DFT results

With r²SCAN, we obtain for Sr3CaO4 (Cmmm, No. 65) a unit-cell edge length a of 7.180 Å, a length of lattice vector b of 10.14 Å, a cell length c of 3.587 Å, a theoretical density of 4.663 g cm⁻³ and a mean nearest-neighbour distance of 2.512 Å.
Calculations on Cs3Li3As2 (R-3m, No. 166) with HSE yield a heat of formation of -0.55 eV per atom.
With r²SCAN, we obtain for V3Mo3Ni2 (R32) a DOS near E_F (about ±0.4 eV) of 1.041 states/eV per atom, a spin polarisation near the Fermi level of 9.02 % and a maximum spin magnetic moment on a single atom of 0.533 μ_B.
Calculations on YScIn2N4 (Pmm2, No. 25) (-2% strain applied along the [001] axis) with GW (G0W0 from HSE06) yield a computed band gap of 2.63 eV.
Calculations on CsAlSi (P63/mmc, No. 194) with DFT-LDA yield a bulk modulus B of 35 GPa.
With PET-OMAD-S (machine-learned potential), we obtain for PbAgBi (P63mc, No. 186) a volume per atom of 27.2 Å³/atom.
Calculations on LiAgAl2TeSe3 (Cm, No. 8) with GGA-PBEsol yield a CBM effective mass of 0.19 m₀.
Calculations on RbTlTe (R3m, No. 160) with PET-OMAD-S (machine-learned potential) (remark: without LO-TO splitting) yield an ω_max(Γ) of 102 cm-1.
Calculations on TiWCoCu (Pmmm, No. 47) with DFT-LDA yield a DOS near E_F (about ±0.4 eV) of 0.863 states/eV per atom.
With r²SCAN, we obtain for MgSc2In (Fm-3m) a resistivity ρ at 300 K of 24.9 μΩ cm.
With PET-OMat-S (machine-learned potential), we obtain for Sr2MgSb2 (Cmc21, No. 36) a heat of formation of -0.92 eV per atom.
With MS-PBEl, we obtain for CaSe3 (Pc) a computed minimum direct energy gap of 0.759 eV.
Calculations on Ta2MoAu (Fm-3m) with HSE yield a c44 of 101.0 GPa and a ν_VRH of 0.407.
With r2SCAN+rVV10, we obtain for MoO2I2 (C2/c, No. 15) (under 6 GPa) a unit-cell edge length a of 16.16 Å, a length of lattice vector b of 3.816 Å, a cell length c of 7.337 Å, a theoretical density of 5.754 g cm⁻³, a mean nearest-neighbour distance of 2.134 Å and a shortest O–neighbor distance in the first coordination shell of 1.736 Å.
Calculations on BaRh2GeAs (I4mm) with HSE yield a volume per atom of 21.4 Å³/atom.
Calculations on Mg2Sn2Se3Te (Cm) (-1% biaxial strain in the (100) plane) with PET-OMat-S (machine-learned potential) yield an energy difference ΔE with respect to the unstrained lattice of 0.995 meV per atom and an average of the two in-plane principal stresses (tension taken as positive) of -0.604 GPa.